DFT results

[r2SCAN+rVV10] Se4SrTa2 (Pbcm): bulk modulus = 75 GPa
[HSE06 hybrid DFT] Ba25O32Ra7 (R-3m): theoretical minimum vertical gap between the valence and conduction bands = 3.23 eV, theoretical Eg^SOC = 3.12 eV
[r2SCAN+U] FeLi2O2 (P4_2/nmc): maximum on-site magnetic moment = 3.31 μB, μ0M = 0.00 T, magnetic energy difference ΔE = E_other − EFM (lowest-energy other order) = -38 meV per magnetic atom
[r2SCAN meta-GGA] Sc4Ta2C5 (P1): signed distance to the hull of all other phases (positive above) = -13 meV per atom
[r2SCAN meta-GGA] BiLa3O3 (Pnnm): density = 7.11 g/cm3, signed distance to the hull of all other phases (positive above) = -11 meV per atom, cohesive energy (E_coh) = 6.25 eV atom⁻¹
[r2SCAN+U+rVV10] CuO8Re2 (P-1): volume per atom = 14.5 Å³/atom
[r2SCAN+rVV10] Ac8Ir4Mg7 (P-3): rigidity modulus = 11 GPa, Young's modulus (Y) = 31 GPa
[r2SCAN meta-GGA] LiMgZnAlS4 (Pc): formation energy = -1.40 eV atom⁻¹
[r2SCAN meta-GGA] Ir7Ta(10-12) surface (P-6m2): surface formation energy = 2.92 J/m²
[r2SCAN+rVV10] CsNi25Sn5Te10 (P4/mmm): volume per atom = 17.4 Å³/atom
[the study of adsorption in HSE06+D4 (starting from r2SCAN's structures)] Pd2Se4Si(110) surface (I4/m), slab: large: HSE06-D4 adsorption energy of CO = -1.34 eV
[r2SCAN meta-GGA] HoOs3ReSc (R3m) (remark: 4f levels left out): theoretical energy gap = 0.00 eV
[r2SCAN meta-GGA] LiNi5Sn3(10-10) surface (P6_322) (remark: on (10−10), C next to Ni, O to Li, Ni and Sn): activation barrier Ea for CO2(ads) dissociation calculated with the r2SCAN functional = 0.46 eV, r2SCAN final-state (FS) energy of CO2 split into neighbouring adsorbates = -0.53 eV
[r2SCAN meta-GGA] BPH (P-3m1): formation energy = -0.27 eV atom⁻¹
[r2SCAN meta-GGA] Ge2Ru2Th (I4/mmm): volume per atom = 18.2 Å³/atom
[r2SCAN meta-GGA] As9Bi7O24 (P1): formation energy = -1.28 eV atom⁻¹